1. Pca21-phase ZrO₂ with Mo on 12.5% and vacancies on 6.25% of the cation sites, the vacancies compensating the dopant charge, zero pressure, single Zr₂₆Mo₄O₆₄ SQS realization, lowest switching path found with all atoms free to move independently, 32 f.u.: r2SCAN+rVV10 (remark: not checked against measurements) ferroelectric switching barrier 14.9 meV per formula unit
2. wurtzite-type AlN with lutetium substituted on 16.7% of the cation sites, (0001) film, ε_xx = ε_yy = +3%, single SQS cell (Al₄₀Lu₈N₄₈), lowest unconstrained switching pathway found, 48 f.u. switched: GGA-PBEsol (remark: not checked against measurements) ferroelectric switching barrier 58.9 meV per formula unit